Calculated properties

Compound  Space group  System  Theory  Minimum Cl-Si distance [Å]  Minimum Cl-Ir distance [Å]  Distance from Cl to the nearest ideal Si lattice site (vacant) [Å]  Jump length of Cl [Å]
orthorhombic iridium monosilicide (IrSi)  Pnma  Cl hopping between interstitial positions, Cl adjacent to 2 Si and 2 Ir at the highest saddle of the three-dimensional diffusion path, with host Si shifted out of lattice positions  r2SCAN  2.06  2.23  1.54  1.77